DFT results

Crystal  Space group  Case  Method  Work function Φ [eV]
Zr2Co2Au  P4/mbm  (100) surface, 10.4 Å film  GGA-PBEsol  3.7